Computed values

Calculations on hexafluoroacetylacetone (enol) adsorbed on hydroxylated α-Al2O3(0001), with 15.3 bridging OH per nm² (coverage 0.73 per nm², intact) with RPBE-D3//r2SCAN+rVV10 (remark: not checked against measurements; at best metastable, as a reacted form is lower in r2SCAN+rVV10) yield an energy of adsorption, negative when adsorption is favorable of -0.68 eV. With HSE06, we obtain for Hf0.5Zr0.5O2 in the monoclinic P21/c phase, Nb substituting on 6.25% of cation sites and N on 3.12% of anion sites (stress-free, Hf15Zr15Nb2O62N2 SQS supercell, one configuration) (remark: not checked against measurements) a shortest lattice parameter of the pseudocubic cell of 5.129 angstrom, an intermediate pseudocubic lattice parameter of 5.172 angstrom and a longest pseudocubic lattice constant of 5.314 angstrom. Calculations on Cl2 on the 2×1 reconstructed Si(100) surface terminated by one H per dimer atom (coverage 0.85 per nm², reacted: split into 2 × Cl (on Si), 1 Cl-Cl bond opened) with HSE06-D3//r2SCAN+rVV10 (remark: not checked against measurements; other products may be lower) yield a reactive adsorption energy E_ads vs. gas-phase adsorbate (more negative = stronger binding) of -3.66 eV. Calculations on a self-supporting film (orientation (11-20), thickness 0.95 nm) of Ru in P6_3/mmc (7 monolayers) with PBEsol on rescaled r2SCAN geometries (remark: this method missed its lab check on elements' work functions) yield a work function of 4.54 eV.